Simulation summary

a-InGaZnO$_{4}$ at a low density of 5.24 g/cm³, O atom (bonded to 1 Ga and 2 Zn; 2.85 Å from the defect) at interstitial H (charge -1; as a hydroxyl; nearest metals Zn at 2.4 Å, Zn at 2.4 Å, Ga at 2.7 Å, In at 3.0 Å and Zn at 3.4 Å)
functional: r²SCAN
remark: such values missed their lab check; a learned potential made the glass; metals trap two of the electrons, and in HSE06 such forms are almost never as stable as charge +1; includes a lasting rearrangement of the glass
nuclear quadrupole coupling constant C_Q of ¹⁷O: 5.34 MHz
quadrupolar asymmetry parameter η$_{Q}$: 0.48